Calculated properties

Compound  Case  Theory  Remark  Result
adsorbate-free W (110) facet  Cl atom (in Cl3Mo; bonded to Mo, and to W of the surface) of the adsorbed product of the step MoCl4* → MoCl3* + Cl* (earlier: MoCl5 dissociates at its bond to Cl), θ = 0.88 nm⁻²  PBEsol ΔSCF on r2SCAN+rVV10 geometries  its lab check passed, but had no case like this; the product may have lower forms  Cl 2p3/2 core-level binding energy (CLBE, Fermi-level reference, aligned to one measured peak) 198.95 eV
Σ11 (332)[1-10] symmetric tilt grain boundary in bcc Nb  -  r2SCAN + Landauer transport  this method missed its lab check; may not be converged  RA 0.506 fΩ m²; average probability of electron reflection 48.7 %; area-normalized Landauer conductance 0.9615 ×10¹⁵ S/m²